When an isolated pair of neutral Cl and Au atoms (lowest electronic state found, classical scattering by the repulsive part of the potential, by centre-of-mass energy) is calculated with scalar-relativistic r2SCAN (remark: not checked against measurements), the momentum-transfer cross section at 100 eV is 4.15 Å², the momentum-transfer cross section at 300 eV is 2.64 Å², the momentum-transfer cross section at 1000 eV is 1.46 Å² and the momentum-transfer cross section at 3000 eV is 0.748 Å².
When an isolated Ca⁰–In⁰ atom pair (lowest-lying state found, classical elastic scattering, repulsive part of the interaction, vs. relative kinetic energy) is calculated with scalar-relativistic MP2 (remark: not checked against measurements), the momentum-transfer cross section at 100 eV is 4.57 Å², the momentum-transfer cross section at 300 eV is 2.67 Å², the momentum-transfer cross section at 1000 eV is 1.40 Å² and the momentum-transfer cross section at 3000 eV is 0.701 Å².
We ran scalar-relativistic LDA on an isolated pair of neutral Cr and Co atoms (lowest electronic state found, classical scattering by the repulsive part of the potential, by centre-of-mass energy) (remark: not checked against measurements) and found that its momentum-transfer cross section at 100 eV is 2.86 Å², its momentum-transfer cross section at 300 eV is 1.82 Å², its momentum-transfer cross section at 1000 eV is 1.01 Å² and its momentum-transfer cross section at 3000 eV is 0.529 Å².
We ran scalar-relativistic LDA on an isolated Mg⁰–Sb⁰ atom pair (lowest-lying state found, classical elastic scattering, repulsive part of the interaction, vs. relative kinetic energy) (remark: not checked against measurements; the basis may hold a barely bound electron too tightly) and found that its momentum-transfer cross section at 3000 eV is 0.535 Å².
When an isolated pair of neutral P and Ar atoms (lowest electronic state found, classical scattering by the repulsive part of the potential, by centre-of-mass energy) is calculated with scalar-relativistic PBE0 (remark: not checked against measurements), the momentum-transfer cross section at 100 eV is 3.37 Å², the momentum-transfer cross section at 300 eV is 1.86 Å², the momentum-transfer cross section at 1000 eV is 0.796 Å² and the momentum-transfer cross section at 3000 eV is 0.340 Å².
We ran scalar-relativistic CCSD(T) on an isolated Rb⁰–Sb⁰ atom pair (lowest-lying state found, classical elastic scattering, repulsive part of the interaction, vs. relative kinetic energy) (remark: not checked against measurements) and found that its momentum-transfer cross section at 100 eV is 5.50 Å², its momentum-transfer cross section at 300 eV is 3.35 Å², its momentum-transfer cross section at 1000 eV is 1.84 Å² and its momentum-transfer cross section at 3000 eV is 0.963 Å².
We ran scalar-relativistic PBE0 on an isolated Cd⁰–Te⁰ atom pair (lowest-lying state found, classical elastic scattering, repulsive part of the interaction, vs. relative kinetic energy) (remark: not checked against measurements) and found that its momentum-transfer cross section at 100 eV is 5.43 Å², its momentum-transfer cross section at 300 eV is 3.58 Å², its momentum-transfer cross section at 1000 eV is 2.04 Å² and its momentum-transfer cross section at 3000 eV is 1.10 Å².
When an isolated Al⁰–Ru⁰ atom pair (lowest-lying state found, classical elastic scattering, repulsive part of the interaction, vs. relative kinetic energy) is calculated with scalar-relativistic CCSD(T) (remark: not checked against measurements; a point of its curve is missing; less sure, as one determinant describes the pair poorly), the momentum-transfer cross section at 300 eV is 2.18 Å², the momentum-transfer cross section at 1000 eV is 1.07 Å² and the momentum-transfer cross section at 3000 eV is 0.514 Å².
When an isolated Mn⁰–Zn⁰ atom pair (lowest-lying state found, classical elastic scattering, repulsive part of the interaction, vs. relative kinetic energy) is calculated with scalar-relativistic CCSD(T) (remark: not checked against measurements; less sure, as one determinant describes the pair poorly), the momentum-transfer cross section at 100 eV is 3.52 Å², the momentum-transfer cross section at 300 eV is 2.09 Å², the momentum-transfer cross section at 1000 eV is 1.08 Å² and the momentum-transfer cross section at 3000 eV is 0.569 Å².
We ran scalar-relativistic MP2 on an isolated Kr⁰–Os⁰ atom pair (lowest-lying state found, classical elastic scattering, repulsive part of the interaction, vs. relative kinetic energy) (remark: not checked against measurements; less sure, as one determinant describes the pair poorly) and found that its momentum-transfer cross section at 100 eV is 4.96 Å², its momentum-transfer cross section at 300 eV is 3.23 Å², its momentum-transfer cross section at 1000 eV is 1.83 Å² and its momentum-transfer cross section at 3000 eV is 1.01 Å².
When an isolated Te⁰–Hg⁰ atom pair (lowest-lying state found, classical elastic scattering, repulsive part of the interaction, vs. relative kinetic energy) is calculated with scalar-relativistic PBE0 (remark: not checked against measurements), the momentum-transfer cross section at 100 eV is 5.85 Å², the momentum-transfer cross section at 300 eV is 3.91 Å², the momentum-transfer cross section at 1000 eV is 2.29 Å² and the momentum-transfer cross section at 3000 eV is 1.28 Å².
When an isolated Ga⁰–Y⁰ atom pair (lowest-lying state found, classical elastic scattering, repulsive part of the interaction, vs. relative kinetic energy) is calculated with scalar-relativistic ωB97M-V (remark: not checked against measurements), the momentum-transfer cross section at 100 eV is 4.29 Å², the momentum-transfer cross section at 300 eV is 2.60 Å², the momentum-transfer cross section at 1000 eV is 1.42 Å² and the momentum-transfer cross section at 3000 eV is 0.752 Å².
We ran scalar-relativistic r2SCAN on an isolated F⁰–Mo⁰ atom pair (lowest-lying state found, classical elastic scattering, repulsive part of the interaction, vs. relative kinetic energy) (remark: not checked against measurements) and found that its momentum-transfer cross section at 100 eV is 2.69 Å², its momentum-transfer cross section at 300 eV is 1.64 Å², its momentum-transfer cross section at 1000 eV is 0.851 Å² and its momentum-transfer cross section at 3000 eV is 0.389 Å².
When an isolated pair of neutral He and Sn atoms (lowest electronic state found, classical scattering by the repulsive part of the potential, by centre-of-mass energy) is calculated with scalar-relativistic ωB97M-V (remark: not checked against measurements), the momentum-transfer cross section at 100 eV is 1.79 Å², the momentum-transfer cross section at 300 eV is 0.876 Å², the momentum-transfer cross section at 1000 eV is 0.357 Å² and the momentum-transfer cross section at 3000 eV is 0.132 Å².
We ran scalar-relativistic r2SCAN on an isolated pair of neutral Ar and Zn atoms (lowest electronic state found, classical scattering by the repulsive part of the potential, by centre-of-mass energy) (remark: not checked against measurements) and found that its momentum-transfer cross section at 100 eV is 3.37 Å², its momentum-transfer cross section at 300 eV is 1.93 Å², its momentum-transfer cross section at 1000 eV is 1.01 Å² and its momentum-transfer cross section at 3000 eV is 0.488 Å².
We ran scalar-relativistic MP2 on an isolated pair of neutral Si and Os atoms (lowest electronic state found, classical scattering by the repulsive part of the potential, by centre-of-mass energy) (remark: not checked against measurements) and found that its momentum-transfer cross section at 100 eV is 3.86 Å² and its momentum-transfer cross section at 300 eV is 2.43 Å².
When an isolated Li⁰–Bi⁰ atom pair (lowest-lying state found, classical elastic scattering, repulsive part of the interaction, vs. relative kinetic energy) is calculated with scalar-relativistic PBE0 (remark: not checked against measurements), the momentum-transfer cross section at 100 eV is 2.49 Å², the momentum-transfer cross section at 300 eV is 1.34 Å², the momentum-transfer cross section at 1000 eV is 0.584 Å² and the momentum-transfer cross section at 3000 eV is 0.244 Å².
We ran scalar-relativistic ωB97M-V on an isolated pair of neutral Cl and Nb atoms (lowest electronic state found, classical scattering by the repulsive part of the potential, by centre-of-mass energy) (remark: not checked against measurements) and found that its momentum-transfer cross section at 100 eV is 3.99 Å², its momentum-transfer cross section at 300 eV is 2.43 Å², its momentum-transfer cross section at 1000 eV is 1.21 Å² and its momentum-transfer cross section at 3000 eV is 0.580 Å².
We ran scalar-relativistic PBE0 on an isolated pair of neutral Ti and La atoms (lowest electronic state found, classical scattering by the repulsive part of the potential, by centre-of-mass energy) (remark: not checked against measurements) and found that its momentum-transfer cross section at 100 eV is 4.48 Å², its momentum-transfer cross section at 300 eV is 2.79 Å², its momentum-transfer cross section at 1000 eV is 1.46 Å² and its momentum-transfer cross section at 3000 eV is 0.763 Å².
We ran scalar-relativistic CCSD(T) on an isolated pair of neutral Sr and W atoms (lowest electronic state found, classical scattering by the repulsive part of the potential, by centre-of-mass energy) (remark: not checked against measurements; less sure, as one determinant describes the pair poorly) and found that its momentum-transfer cross section at 100 eV is 5.05 Å², its momentum-transfer cross section at 300 eV is 3.26 Å² and its momentum-transfer cross section at 1000 eV is 1.85 Å².
When an isolated H⁰–Ru⁰ atom pair (lowest-lying state found, classical elastic scattering, repulsive part of the interaction, vs. relative kinetic energy) is calculated with scalar-relativistic PBE0 (remark: not checked against measurements), the momentum-transfer cross section at 100 eV is 1.05 Å², the momentum-transfer cross section at 300 eV is 0.512 Å², the momentum-transfer cross section at 1000 eV is 0.179 Å² and the momentum-transfer cross section at 3000 eV is 0.0566 Å².
When an isolated N⁰–Sc⁰ atom pair (lowest-lying state found, classical elastic scattering, repulsive part of the interaction, vs. relative kinetic energy) is calculated with scalar-relativistic MP2 (remark: not checked against measurements; less sure, as one determinant describes the pair poorly), the momentum-transfer cross section at 100 eV is 1.97 Å².
When an isolated Be⁰–Fe⁰ atom pair (lowest-lying state found, classical elastic scattering, repulsive part of the interaction, vs. relative kinetic energy) is calculated with scalar-relativistic PBE0 (remark: not checked against measurements), the momentum-transfer cross section at 100 eV is 1.63 Å², the momentum-transfer cross section at 300 eV is 0.878 Å², the momentum-transfer cross section at 1000 eV is 0.366 Å² and the momentum-transfer cross section at 3000 eV is 0.145 Å².
When an isolated Ag⁰–Hg⁰ atom pair (lowest-lying state found, classical elastic scattering, repulsive part of the interaction, vs. relative kinetic energy) is calculated with scalar-relativistic MP2 (remark: not checked against measurements; less sure, as one determinant describes the pair poorly), the momentum-transfer cross section at 300 eV is 3.76 Å².
When an isolated Cl⁰–Hg⁰ atom pair (lowest-lying state found, classical elastic scattering, repulsive part of the interaction, vs. relative kinetic energy) is calculated with scalar-relativistic MP2 (remark: not checked against measurements), the momentum-transfer cross section at 100 eV is 4.35 Å², the momentum-transfer cross section at 300 eV is 2.71 Å² and the momentum-transfer cross section at 1000 eV is 1.48 Å².
When an isolated pair of neutral Mg and Br atoms (lowest electronic state found, classical scattering by the repulsive part of the potential, by centre-of-mass energy) is calculated with scalar-relativistic Hartree-Fock (remark: not checked against measurements; the basis may hold a barely bound electron too tightly), the momentum-transfer cross section at 300 eV is 1.89 Å², the momentum-transfer cross section at 1000 eV is 0.936 Å² and the momentum-transfer cross section at 3000 eV is 0.424 Å².
When an isolated pair of neutral Ar and Ag atoms (lowest electronic state found, classical scattering by the repulsive part of the potential, by centre-of-mass energy) is calculated with scalar-relativistic CCSD(T) (remark: not checked against measurements), the momentum-transfer cross section at 100 eV is 4.04 Å², the momentum-transfer cross section at 300 eV is 2.45 Å², the momentum-transfer cross section at 1000 eV is 1.32 Å² and the momentum-transfer cross section at 3000 eV is 0.648 Å².
When an isolated B⁰–Na⁰ atom pair (lowest-lying state found, classical elastic scattering, repulsive part of the interaction, vs. relative kinetic energy) is calculated with scalar-relativistic Hartree-Fock (remark: not checked against measurements), the momentum-transfer cross section at 100 eV is 1.44 Å², the momentum-transfer cross section at 300 eV is 0.724 Å², the momentum-transfer cross section at 1000 eV is 0.273 Å² and the momentum-transfer cross section at 3000 eV is 0.0878 Å².
We ran scalar-relativistic LDA on an isolated C⁰–Mn⁰ atom pair (lowest-lying state found, classical elastic scattering, repulsive part of the interaction, vs. relative kinetic energy) (remark: not checked against measurements) and found that its momentum-transfer cross section at 100 eV is 1.78 Å², its momentum-transfer cross section at 300 eV is 1.05 Å², its momentum-transfer cross section at 1000 eV is 0.483 Å² and its momentum-transfer cross section at 3000 eV is 0.197 Å².
We ran scalar-relativistic CCSD(T) on the isolated neutral Zn–Zn diatomic system (lowest-lying state found, classical elastic scattering, repulsive part of the interaction, vs. relative kinetic energy) (remark: not checked against measurements; less sure, as one determinant describes the pair poorly) and found that its momentum-transfer cross section at 300 eV is 2.29 Å².
When an isolated pair of neutral Cl and Pt atoms (lowest electronic state found, classical scattering by the repulsive part of the potential, by centre-of-mass energy) is calculated with scalar-relativistic PBE0 (remark: not checked against measurements), the momentum-transfer cross section at 100 eV is 4.05 Å², the momentum-transfer cross section at 300 eV is 2.60 Å², the momentum-transfer cross section at 1000 eV is 1.43 Å² and the momentum-transfer cross section at 3000 eV is 0.736 Å².
When an isolated F⁰–Ba⁰ atom pair (lowest-lying state found, classical elastic scattering, repulsive part of the interaction, vs. relative kinetic energy) is calculated with scalar-relativistic Hartree-Fock (remark: not checked against measurements), the momentum-transfer cross section at 100 eV is 3.27 Å², the momentum-transfer cross section at 300 eV is 2.05 Å², the momentum-transfer cross section at 1000 eV is 1.01 Å² and the momentum-transfer cross section at 3000 eV is 0.467 Å².